First-principles data

crystal, symmetry, theory, remark, result
orthorhombic BaCu₂Ge, No. 59, r2SCAN, -, shear elastic modulus 23 GPa; Young modulus 61 GPa
PtTeS/Mo₀.₅W₀.₅Se₂ van der Waals heterostructure, -, r2SCAN+rVV10, "unreliable, as it has next to no gap", interlayer binding energy per unit area 16.5 meV/Å²; d_int 3.34 Å; interface dipole 0.239 eV
Ca-terminated CaTiO₃(010) with a Mo(110) overlayer, -, r2SCAN+rVV10 with HSE06 band edges, -, Schottky barrier height for electrons 0.344 eV
PtSe₂/In2Se3-oct van der Waals heterostructure, -, r2SCAN+rVV10 with HSE06 band edges, this method failed a lab check: barrier for holes, valence band offset Ev(In₂Se₃-oct) − Ev(PtSe₂) -0.944 eV
Ag on amorphous HfSiO4, -, r2SCAN with HSE06 band edges, a learned potential made the glass; doubtful, Schottky barrier height for holes 4.61 eV
Pt(100) on top of Cu₂CdSnS₄(001), -, r2SCAN+rVV10, this method failed a lab check: work of separation, ideal work of separation (W_sep) 1.86 J/m²
TlBr(110)/CuGaSe₂(110) heterostructure, -, r2SCAN+rVV10 with HSE06 band edges, -, valence band offset Ev(TlBr) − Ev(CuGaSe₂) -1.14 eV; conduction band offset Ec(TlBr) − Ec(CuGaSe₂) -0.653 eV
orthorhombic BaAg₂In₅, No. 71, r2SCAN, -, heat of formation -0.31 eV atom⁻¹
KF(100) on top of Bi₂O₂Se(101), -, r2SCAN+rVV10, -, ideal work of separation (W_sep) 0.410 J/m²; minimum interfacial distance 2.55 Å; interface dipole -0.817 eV
"SnS₂(0001)/MgF₂(110) heterostructure, lattice match 2", -, r2SCAN+rVV10 with HSE06 band edges, -, valence band offset Ev(SnS₂) − Ev(MgF₂) 4.06 eV; conduction band offset Ec(SnS₂) − Ec(MgF₂) -3.29 eV
Mg(0001) on top of Zr(0001), -, r2SCAN+rVV10, -, ideal work of separation (W_sep) 2.26 J/m²; minimum interfacial distance 2.96 Å; contact potential difference V_CPD -0.538 eV
Ho₂O₂Se(0001)/MoSe₂(0001) heterostructure, -, r2SCAN+rVV10 with HSE06 band edges, 4f levels left out, valence band offset Ev(Ho₂O₂Se) − Ev(MoSe₂) 0.612 eV; conduction band offset Ec(Ho₂O₂Se) − Ec(MoSe₂) 2.17 eV
RbBr(100) on top of Ge₂As₂Te₅(0001), -, r2SCAN+rVV10, -, ideal work of separation (W_sep) 0.221 J/m²; minimum interfacial distance 3.85 Å; interface dipole -0.373 eV
Pd(111)/1L SnSe, -, r2SCAN+rVV10 with HSE06 band edges, "this method failed a lab check: a barrier's change between two contacts, against spectra", Schottky barrier height for electrons 0.697 eV; Schottky barrier height for holes 0.848 eV
amorphous Ga2O3 on GaN, -, r2SCAN, a learned potential made the glass, ρ (insulator) 4.99 g cm⁻³; insulator ε∞ 3.40
"Na(110) on top of MgCu₂(110), lattice match 2", -, r2SCAN+rVV10, -, ideal work of separation (W_sep) 1.24 J/m²; minimum interfacial distance 2.78 Å; contact potential difference V_CPD -1.23 eV